## AcPdP in P-6m2
DFT-HSE06 results
computed bandgap energy: 0.00 eV

## CdFeTeO6 in P4_2nm, no. 102
DFT-HSE06 results
computed bandgap energy: 0.54 eV

## lanthanum selenate (La2(SeO4)3) in R-3c, no. 167
DFT-HSE06 results
computed bandgap energy: 6.50 eV

## Th3Co3Sb4 in I-43d, no. 220
DFT-r2SCAN results
computed bandgap energy: 0.00 eV

## NiP3O9 in P-1, no. 2
DFT-HSE06 results
computed bandgap energy: 1.57 eV

## Ca2IrCu in Amm2, no. 38
DFT-r2SCAN results
computed bandgap energy: 0.00 eV

## Th2RuPt3Si4 in P-4m2, no. 115
DFT-HSE06 results
computed bandgap energy: 0.00 eV

## Na3Ac2BiS6 in C2/m, no. 12
r2SCAN+rVV10 results
computed bandgap energy: 3.17 eV